PET-MAD-S 1.6+D3(BJ) (machine-learned potential) run on BiSbTe3 in P21/m, #11, ultrathin sheet, 1L nanosheet finished: cleavage energy = 0.3 J/m2
r2SCAN+rVV10 run on CdCl2 in R-3m, sheet, 2 layers finished: cleavage energy = 0.2 J/m2
rev-vdW-DF2 run on H2NiO2 in P-3m1, sheet, 2 layers finished: cleavage energy = 0.6 J/m2
PBEsol+D3 run on 1T-SnSSe, ultrathin sheet, layer count 3 finished: cleavage energy = 0.4 J/m2
PBEsol+D3(BJ) run on CdI2-type magnesium bromide in P-3m1, #164, ultrathin sheet, 1L nanosheet finished: cleavage energy = 0.4 J/m2
PBE+D4 run on BiTeI (bismuth telluroiodide) in P3m1, #156, ultrathin sheet, layer count 3 finished: cleavage energy = 0.3 J/m2
MACE-MPA-0+D3(BJ) (machine-learned potential) run on BiSbSe2Te in R3m, sheet, 1 layer finished: cleavage energy = 0.4 J/m2
PET-OMAD-S+D3(BJ) (machine-learned potential) run on WMoS2Se2 in Pm, sheet, 1 layer finished: cleavage energy = 0.9 J/m2